Computed values

[TASK] C vacancy with added 3 H near the interface of SiO2 on the polar faces of 4H-SiC, distance from interface 1 3.8 Å, within 4H-SiC, (0001) Si-face in contact with SiO2 (remark: one site in one model; shallow levels aren't counted): stable charge state at the VBM of 4H-SiC = 1 e, q at EF = E_CBM (4H-SiC) = -1 e